cubic yttrium oxide (space group Ia-3, no. 206), pair made of a N-on-O substitution and a missing Y atom, charge +1, spin 1/2, on the Y site with 6 O at a mean 2.28 Å, about C1 symmetry, nucleus: N with 2 O at 1.36 Å and 2 Y at 2.87 to 2.94 Å, part of the defect and with the most spin
functional: HSE06
principal ¹⁴N hyperfine value (smallest in size): 3.16 MHz
principal ¹⁴N hyperfine value (middle in size): 4.93 MHz
principal ¹⁴N hyperfine value (largest in size): 122 MHz
core-polarization part of the isotropic ¹⁴N hyperfine coupling: -38.3 MHz